{"formula": "orthorhombic KScTi2O6", "sg": "Amm2, #38", "case": "at 10 GPa", "xc": "DFT-r2SCAN", "conduction-band effective mass [m₀]": 1.43}
{"formula": "hexagonal NbSTe", "sg": "P-6m2, #187", "xc": "PBE+D3(BJ)", "E_form [eV atom⁻¹]": -0.77}